Calculated properties

ωB97M-V//ωB97X-D3(BJ) gives gaseous RhH (name: rhodium monohydride) (remark: the singlet is spin-contaminated, so the true gap may differ much) a singlet–triplet splitting ΔE$_{ST}$ (singlet minus triplet, no ZPE) of 0.16 eV.

ωB97M-V//ωB97X-D3(BJ) predicts that gaseous Te2 (name: ditellurium) (remark: the singlet is spin-contaminated, so the true gap is probably about twice this) has a singlet–triplet splitting ΔE$_{ST}$ (singlet minus triplet, no ZPE) of 0.19 eV.

r2SCAN-D4//ωB97X-D3(BJ) gives gaseous MeCp⁺ (triplet, cation of: methylcyclopentadienyl radical) (remark: the singlet is spin-contaminated, so the true gap may differ much; a ground state's spin is unsure) a singlet–triplet splitting ΔE$_{ST}$ (singlet minus triplet, no ZPE) of 0.09 eV.

B2GP-PLYP-D3(BJ)//ωB97X-D3(BJ) predicts that gaseous Zn(NEtMe)⁺ (triplet, cation of: (ethylmethylamido)zinc) (remark: the singlet is spin-contaminated, so the true gap is probably about twice this; the ion is at best metastable) has a singlet–triplet splitting ΔE$_{ST}$ (singlet minus triplet, no ZPE) of 0.13 eV.

B2GP-PLYP-D3(BJ)//ωB97X-D3(BJ) gives gaseous ZrBr⁺ (triplet, cation of: zirconium monobromide) (remark: the singlet is spin-contaminated, so the true gap is probably about twice this) a singlet–triplet splitting ΔE$_{ST}$ (singlet minus triplet, no ZPE) of 0.20 eV.

ωB97M-V//ωB97X-D3(BJ) predicts that gaseous Nb(OMe)2⁻ (triplet, anion of: dimethoxoniobium) (remark: the singlet is spin-contaminated, so the true gap is probably about twice this) has a singlet–triplet splitting ΔE$_{ST}$ (singlet minus triplet, no ZPE) of 0.38 eV.

B2GP-PLYP-D3(BJ)//ωB97X-D3(BJ) gives gaseous IrF3(NH2)⁻ (triplet, anion of: amidotrifluoroiridium) (remark: the singlet is spin-contaminated, so the true gap may differ much) a singlet–triplet splitting ΔE$_{ST}$ (singlet minus triplet, no ZPE) of 0.25 eV.

ωB97M-V//ωB97X-D3(BJ) gives gaseous Ni(NH2)2 (name: diamidonickel) (remark: the singlet is spin-contaminated, so the true gap may differ much) a singlet–triplet splitting ΔE$_{ST}$ (singlet minus triplet, no ZPE) of 0.29 eV.

B2GP-PLYP-D3(BJ)//ωB97X-D3(BJ) gives gaseous Ti(OtBu)2 (name: bis(tert-butoxo)titanium) (remark: the singlet is spin-contaminated, so the true gap is probably about twice this) a singlet–triplet splitting ΔE$_{ST}$ (singlet minus triplet, no ZPE) of 0.38 eV.

PBE0-D3(BJ)//ωB97X-D3(BJ) gives gaseous IrF(NH2)⁺ (triplet, cation of: amidofluoroiridium) (remark: the singlet is spin-contaminated, so the true gap is probably about twice this) a singlet–triplet splitting ΔE$_{ST}$ (singlet minus triplet, no ZPE) of 0.25 eV.

ωB97M-V//ωB97X-D3(BJ) gives gaseous TaMeCl2 (name: dichloro(methyl)tantalum) (remark: the singlet is spin-contaminated, so the true gap may differ much; a ground state's spin is unsure) a singlet–triplet splitting ΔE$_{ST}$ (singlet minus triplet, no ZPE) of -0.02 eV.

r2SCAN-D4//ωB97X-D3(BJ) gives gaseous NbFCl2 (name: dichlorofluoroniobium) (remark: the singlet is spin-contaminated, so the true gap may differ much) a singlet–triplet splitting ΔE$_{ST}$ (singlet minus triplet, no ZPE) of 0.17 eV.